First-principles data

Q: What does DD-r²SCANH give for In_Ge (site 2 of 2) in SnGe2SiSe8 [P2, No. 3] (site fraction 1/8) (remark: doubtful: the k-mesh, or the interpolation on it, may be too coarse)?
A: The calculated widest gap near the Fermi level is 2.231 eV.

Q: What does DFT (PBEsol) give for the (100) surface of Pt2CuZn [I4/mmm] (5.9 Å film)?
A: The surface energy is 2.03 J/m².

Q: What does mBEEF give for W2SrBaO8 [I-4, No. 82]?
A: The energy of mixing from BaWO4 and SrWO4 in the I41/a structure is 8.475 meV/atom.

Q: What does HSE06 hybrid DFT give for the (010) face of CrWO4 [Cmmm, No. 65] (13.4 Å thick film) (remark: not the ground state)?
A: The net magnetic moment is 0.58 μB per atom.